Computed values

A C atom (bonded to 1 H at 1.11 Å and 3 Si at 1.94 to 1.99 Å; bonded to the added H; 6.9 Å into the 4H-SiC from the other interface) at interstitial H (charge +1; 7.3 Å into the 4H-SiC from the interface) in a stack of nitrided SiO2 on 4H-SiC(11-20) was studied in HSE06 ΔSCF (remark: atoms' shifts narrowly missed their lab check; one small model of the interface), where its C 1s core-level shift (CLS) referenced to the same atom in the defect-free cell equals 1.64 eV. The Pd_i defect in ferroelectric lithium tantalate [R3c, #161] was studied in HSE06 hybrid DFT (remark: a lower state may be missing; less sure for a partly filled d or f shell; the host's gap is unsure; the guest may have taken a host atom's site; this method missed its lab check), where its (+2/+1) level relative to the valence band maximum equals 3.35 eV, its (+2/+1) level's depth below the conduction band minimum equals 2.08 eV, its (+1/0) level relative to the valence band maximum equals 3.80 eV and its (+1/0) level's depth below the conduction band minimum equals 1.63 eV. Within r²SCAN+rVV10, the band of the antisymmetric C-H stretch of CH3 bonded to Si (4 modes per cell) at the reacting site after the step O-H* + SiMe3(OMe) → O-SiMe2(OMe)* + CH4 on hydroxylated α-cristobalite SiO2(101) (single silanols, 4.9 OH/nm²) (1.6 nm² cell) (remark: such values missed their lab check in r2SCAN+rVV10; the product may have lower forms) is found to have a harmonic vibrational frequency of the band's lowest mode of 3098 1/cm and a harmonic wave number of the uppermost mode in the band of 3107 1/cm. the reaction Cu(Me-amd)* → Cu(CH3NC(CH3)NCH2)* + H* on Al-terminated θ-CuAl2(001) precovered with 6.2 C2H5 per nm² (1.46 nm² cell, Me-amd: N,N'-dimethylacetamidinate) was studied in optB88-vdW//rev-vdW-DF2 (remark: the same calculation in rev-vdW-DF2 missed its lab check on clean surfaces' barriers; the surface itself rearranges; the layer rearranges into a higher form than its reference, and a lower one may exist; the layer has a lower arrangement that the search missed), where its E_a from the adsorbed reactant equals 1.68 eV.